Simulation summary

Cs₃NpCl₈ (Cc) by r²SCAN+U => mean atomic volume 34.6 Å3/atom
Cs₃Pa₂S₇ (Cmmm) by r²SCAN+rVV10 => mean atomic volume 30.8 Å3/atom